With r2SCAN meta-GGA, we obtain for a Zn atom (bonded to 5 O; 3.97 Å from the defect) at an O vacancy (charge 0; the missing O was bonded to 2 In and 1 Ga; nearest metals In at 1.7 Å, In at 2.1 Å, Ga at 2.4 Å, Ga at 3.1 Å and Ga at 3.4 Å) in melt-quenched amorphous InGaZnO4 (quench rate 270 K/ps) (remark: not checked against measurements; a learned potential made the glass; the structure isn't a minimum in HSE06; with the core hole its sign may differ) an initial-state ΔBE(Zn 1s) vs. the Zn mean in the defect-free film of 0.37 eV and a Zn 1s binding energy shift without final-state effects, relative to the same atom in the absence of the defect of -0.04 eV.